Crystal	Space group	Case	Functional	Result
Cd4HgSe2Te3	R3m	-	PET-MAD-S 1.6+D3(BJ) (machine-learned potential)	lowest optical phonon frequency at Γ (imaginary shown as negative) 17.52 1/cm; mean phonon thermal conductivity κ$_{ph}$ at a temperature of 300 K 1.107 W/(m·K); phonon thermal conductivity perpendicular to the c-axis at 300 K 1.233 W/(m·K); orientation-averaged phonon thermal conductivity at 300 K for isotopically pure material 1.113 W/(m·K)
trigonal In$_6$As$_5$N	P31m	-	PBEsol	lowest optical phonon frequency at Γ (imaginary shown as negative) 41.84 1/cm
PbSiCSn	P3m1	-	HSE06	lowest optical phonon frequency at Γ (imaginary shown as negative) 26.15 1/cm
trigonal BaSrSeSO$_8$	P3m1	biaxial ε$_∥$ = -0.5%, (10$\bar{1}$0) plane	PBEsol	lowest optical phonon frequency at Γ (imaginary shown as negative) -55.20 1/cm; mean clamped-ion dielectric constant 2.603; n$_{avg}$ (long-wavelength limit, mean over directions) 1.613
RhSn2	I4/mcm	+2% biaxial strain in the (001) plane	MACE-MPA-0 (machine-learned potential)	lowest optical phonon frequency at Γ (imaginary shown as negative) 74.88 1/cm
rhombohedral lanthanum nickel aluminum germanide LaNiAl$_4$Ge$_2$	R$\bar{3}$m	-	HSE06	lowest optical phonon frequency at Γ (imaginary shown as negative) 82.21 1/cm
η-AuSn$_4$	Ccce	+0.8% uniaxial deformation along [001]	PBEsol	lowest optical phonon frequency at Γ (imaginary shown as negative) 30.53 1/cm
cubic Nb-Pt compound NbPt$_3$	Pm$\bar{3}$m	-	HSE06	lowest optical phonon frequency at Γ (imaginary shown as negative) 103.9 1/cm
Ru3Pt	Pm-3m	on the lattice of Fe3Pt	MACE-MPA-0 (machine-learned potential)	lowest optical phonon frequency at Γ (imaginary shown as negative) 158.6 1/cm
spinel Ni$_2$GeO$_4$	-	biaxial ε$_∥$ = -2%, (001) plane	rigid-ion Morse (force field)	lowest optical phonon frequency at Γ (imaginary shown as negative) 153.4 1/cm
rhombohedral Ba-Pd-Al-In compound BaPdAlIn	R3m	-	HSE06	lowest optical phonon frequency at Γ (imaginary shown as negative) 67.64 1/cm
orthorhombic tantalum iridium boride TaIr$_2$B$_4$	Immm	with the lattice vectors of TaCo$_2$B$_4$	PBEsol	lowest optical phonon frequency at Γ (imaginary shown as negative) 139.0 1/cm
tetragonal Nb-Pd-Al compound NbPd$_2$Al	P4/mmm	-	r2SCAN	lowest optical phonon frequency at Γ (imaginary shown as negative) 114.8 1/cm
triclinic MgZn$_3$Si$_4$As$_8$	P1	-	HSE06	lowest optical phonon frequency at Γ (imaginary shown as negative) 62.98 1/cm
La6Sb3Se2S	C2/m	-	CHGNet 0.3.0 (machine-learned potential)	lowest optical phonon frequency at Γ (imaginary shown as negative) 30.03 1/cm
tetragonal Ca$_2$H$_2$BrI	P4mm	-	r2SCAN	lowest optical phonon frequency at Γ (imaginary shown as negative) 64.14 1/cm; mean clamped-ion dielectric constant 3.819; n$_{avg}$ (long-wavelength limit, mean over directions) 1.954; refractive index difference n$_e$ − n$_o$ -0.068
monoclinic copper mercury indium selenide CuHg$_2$InSe$_4$	Cm	-	PBEsol	lowest optical phonon frequency at Γ (imaginary shown as negative) 21.18 1/cm
tetragonal Hf$_2$TiSiO$_8$	I$\bar{4}$m2	at 3 gigapascals	r2SCAN	lowest optical phonon frequency at Γ (imaginary shown as negative) 108.3 1/cm; mean phonon thermal conductivity κ$_{ph}$ at a temperature of 300 K 5.600 W/(m·K); phonon thermal conductivity perpendicular to the c-axis at 300 K 5.540 W/(m·K); c-axis phonon thermal conductivity κ$_{ph}$ at T = 300 K 5.720 W/(m·K); orientation-averaged phonon thermal conductivity at 300 K for isotopically pure material 5.614 W/(m·K)
tetragonal Ta-Al compound Ta$_8$Al	I4/mmm	biaxial ε$_∥$ = +0.5%, (001) plane	EAM (force field)	lowest optical phonon frequency at Γ (imaginary shown as negative) 66.93 1/cm
trigonal cadmium antimonide CdSb$_2$	P$\bar{3}$m1	-	PBEsol+D3	lowest optical phonon frequency at Γ (imaginary shown as negative) 95.21 1/cm
Rb4ClBr3	Pm-3m	+2.4% uniaxial strain along [110]	PET-MAD-S 1.6+D3(BJ) (machine-learned potential)	lowest optical phonon frequency at Γ (imaginary shown as negative) 31.98 1/cm
tetragonal Hf$_3$GeO$_8$	I$\bar{4}$2m	-	PET-OMAD-S (machine-learned potential)	lowest optical phonon frequency at Γ (imaginary shown as negative) 77.83 1/cm
KIrSe2	R-3m	-	PET-OMAD-S (machine-learned potential)	lowest optical phonon frequency at Γ (imaginary shown as negative) 100.5 1/cm; mean phonon thermal conductivity κ$_{ph}$ at a temperature of 300 K 3.895 W/(m·K); phonon thermal conductivity perpendicular to the c-axis at 300 K 5.242 W/(m·K); c-axis phonon thermal conductivity κ$_{ph}$ at T = 300 K 1.201 W/(m·K); orientation-averaged phonon thermal conductivity at 300 K for isotopically pure material 3.939 W/(m·K)
monoclinic calcium bismuth oxide Ca$_2$Bi$_2$O$_7$	C2/m	-	r2SCAN	lowest optical phonon frequency at Γ (imaginary shown as negative) -48.84 1/cm; mean clamped-ion dielectric constant 4.042; n$_{avg}$ (long-wavelength limit, mean over directions) 2.010